Calculated properties

Q: What does MACE-MPA-0 (machine-learned potential) give for Pb6S5Te (P3m1)?
A: The heat of formation is -0.4 eV/atom.